First-principles data

HISS gives Sn₂GaCuBa in No. 107 an average DOS within approximately ±0.2 eV of the Fermi level of 0.172 states/eV per atom.

PBEsol predicts that Mo₃VN₄ in No. 164 (remark: without LO-TO splitting) has a top zone-centre optical mode of 624 cm⁻¹.

r2SCAN+D4 predicts that AgBeAs in P63/mmc has an effective mass of electrons of 0.19 m0.

N12-SX gives In₂RuFeSc₂ in No. 38 ([100] axis strained uniaxially by +1.2%) (remark: doubtful: the k-points may have missed a band edge, or a crossing of bands) a calculated electronic band gap of 0.79 eV.

HSE12s+SOC gives TaWNb2C4 in Pmm2 a calculated electronic band gap of 0.00 eV.

mTASK predicts that TaCrSrBaO₆ in No. 216 (pressurized to 2 GPa) (remark: not the ground state) has a magnetization M of 0.30 μB/atom.

LDA predicts that SnPdAg₂ in No. 123 (remark: doubtful: the cell and its end members may not have kept one structure) has an enthalpy of mixing ΔH_mix from the Pm3̄m end members Pd₃Sn and Ag₃Sn of -3.481 meV/atom.

PBEsol predicts that AlLaSn in I4/mmm has a V/N of 25.9 Å³ per atom.

PBEsol predicts that Al₃PAs₂ in No. 156 has a c13 of 40.78 GPa, a c33 of 149.1 GPa, a c44 of 36.44 GPa, a ν_VRH of 0.272, an estimated Vickers hardness (empirical correlation) of 6.252 GPa and an isotropic aggregate VP of 6.343 km s⁻¹.

LDA predicts that Co₃VTe₄ in No. 215 has a V/N of 20.5 Å³ per atom.

optPBE-vdW gives Pt₂Sn₃S₈Se₂ in No. 156 (under uniaxial strain of -1.5% in the [112̄0] direction, other dimensions fixed) a calculated Eg (direct) of 1.250 eV.

PBEsol+D3(BJ) gives InAl2NAs2 in P3m1 (+3% biaxial strain in the (0001) plane) a strain-induced change in total energy of 18.41 meV/atom and a ⟨σ∥⟩ (tension positive) of 4.828 GPa.

vdW-DF2 gives ZnGaNi₂ in No. 194 an average DOS within approximately ±0.2 eV of the Fermi level of 0.561 states/eV per atom.

PET-OMat-S (machine-learned potential) predicts that B₅N₄P in No. 44 has a Debye temperature ΘD from the average sound velocity of 1558 K.

PBEsol predicts that ordered Hf₁.₅Ti₀.₅Pb in No. 42 has a lowest optical phonon frequency at Γ (imaginary shown as negative) of 10.85 cm⁻¹.

GLLB-SC gives ordered Na₀.₅Li₀.₅AuPbTe₂ in No. 3 (under uniaxial strain of -3% in the [100] direction, other dimensions fixed) a calculated electronic band gap of 1.50 eV.

MACE-MPA-0 (machine-learned potential) gives La2Co4AsP3 in Amm2 (remark: without LO-TO splitting) a top zone-centre optical mode of 359 cm⁻¹.

PBEsol gives InAl₄CuO₈ in No. 160 a Hill-averaged shear modulus GH of 80.73 GPa, a Young's modulus E in the Hill approximation of 210.9 GPa, a c11 of 288.9 GPa, a c12 of 118.9 GPa and a c13 of 113.5 GPa.

PBEsol gives YCaS₂ in No. 166 a K0 of 80 GPa.

LDA predicts that Hf2TaIrO8 in Cmm2 (remark: doubtful) has an effective mass of electrons of 0.63 m0.

optB88-vdW gives Ag2CdSe4 in I41/a a calculated electronic band gap of 0.00 eV.

WC gives ordered SnS₀.₅Te₀.₅ in No. 8 a calculated electronic band gap of 0.00 eV.

r2SCAN50+SOC predicts that BiVO₅ in No. 15 has a calculated Eg (direct) of 5.378 eV.

r2SCAN+rVV10 predicts that SbCrF₆ in No. 148 has a mh* (harmonic average over directions) of 3.058 m0 and a maximum site-projected spin moment of 2.551 μB.

HISS+SOC gives W₂PtCoP₄ in No. 164 (at the lattice parameters of CoNiW₂P₄) a calculated electronic band gap of 0.00 eV.

SG4 gives Ni₃Ir₃Ge₂Si in No. 189 a V/N of 12.6 Å³ per atom.

PBEsol predicts that GaNi₆Nb in No. 187 has a V/N of 11.5 Å³ per atom.

PBEsol gives Ni5Au in P4/mmm a transverse sound velocity vt of the polycrystalline aggregate of 2.593 km s⁻¹ and a Debye temperature ΘD from the average sound velocity of 382.9 K.

PBEsol gives ordered Cd₀.₂Hg₀.₄Zn₀.₄S in No. 160 a lowest optical phonon frequency at Γ (imaginary shown as negative) of 21.64 cm⁻¹.

HSE06 gives TlRbSb₂S₄ in No. 5 (remark: doubtful: it relaxed to a cell whose proportions differ from the given one's by over 8%) a formation energy from the elements of -0.57 eV/atom.

HSE06 predicts that Pt5Ag in Cmmm has a V/N of 15.4 Å³ per atom.

LDA gives CuRhScSi₂ in No. 119 (remark: doubtful: it includes the strain energy of another functional's geometry) a formation energy from the elements of -0.77 eV/atom.